Computed values

When an O atom (bonded to 2 Ga and 1 Zn; 3.91 Å from the defect) at interstitial H (charge -1; as a hydroxyl; nearest metals Ga at 2.4 Å, Ga at 2.5 Å, Zn at 2.5 Å, Zn at 3.2 Å and In at 3.4 Å) in low-density amorphous structure of InGaZnO$_4$ at 4.75 grams per cubic centimetre is calculated with r²SCAN (remark: not checked against measurements; a learned potential made the glass; metals trap two of the electrons, and in HSE06 such forms are almost never as stable as charge +1; includes a lasting rearrangement of the glass; without the cell's charged background, about 0.2 eV higher per unit of positive charge; with the core hole its sign may differ), the initial-state O 1s binding-energy shift (relative to its element's mean in the defect-free film) is 0.85 eV and the initial-state O 1s binding-energy shift (relative to the same atom without the defect) is 0.21 eV.